First-principles data

Compound & Symmetry & Case & Method & Result & lab value \\
\hline
orthorhombic ScMoO4 & No. 60 & - & Boltzmann equation in r2SCAN+U & κC/(κP + κC) at T = 300 K (r2SCAN+U phonon BTE) 9.62 %; mean phonon Γ/ω at 300 K (r2SCAN+U BTE) 2.22 % & - \\
double perovskite Ba2ScSbO6 & - & - & Boltzmann equation in r2SCAN+U & κC/(κP + κC) at T = 300 K (r2SCAN+U phonon BTE) 3.31 %; r2SCAN+U Boltzmann-transport phonon thermal conductivity anisotropy factor (highest/lowest direction) at T = 300 K 1.00; lattice thermal conductivity along the least conductive direction at 300 K (BTE, r2SCAN+U) 8.98 W/m·K; mean phonon Γ/ω at 300 K (r2SCAN+U BTE) 1.45 %; mean phonon thermal conductivity κph at 300 K calculated using r2SCAN with a Hubbard U correction 9.00 W/m·K & - \\
rhombohedral Rb2Sn(OH)6 & No. 148 & - & DD-r2SCANH with spin-orbit coupling & calculated energy gap 7.99 eV & - \\
tetragonal AgHg2InTe4 & No. 121 & (102) slab & r2SCAN+rVV10 & surface energy σ 0.34 J m⁻² & - \\
1T-HfS2 & - & - & r2SCAN with independent particles and HSE06's gap, at long wavelengths & IPA birefringence Δn(0) in the static limit 0.363; long-wavelength refractive index (IPA) 2.75 & refractive index = 2.49 \\
tetragonal Ni7Al & No. 139 & - & r²SCAN & maximum local moment m_max 0.77 μ_B; magnetic polarization J 0.51 T; magnitude of the spin polarisation P at the Fermi energy 58 %; FM stabilisation energy against the most favourable competing order 31 meV per magnetic atom & - \\
BaFeF4 & Cmc21 & - & r2SCAN+U & net magnetization 0.00 Bohr magnetons per atom & - \\
tetragonal Sc5CN4 & No. 87 & - & r²SCAN & modulus of rigidity (G) 139 GPa; elastic modulus 338 GPa & - \\